ZrO2 (polar orthorhombic, No. 29) doped with Sc on 3.12% of cation sites and Cl on 1.56% of anion sites, zero pressure, one Zr31ScO63Cl SQS by r²SCAN (remark: not checked against measurements) → mean optical permittivity 5.05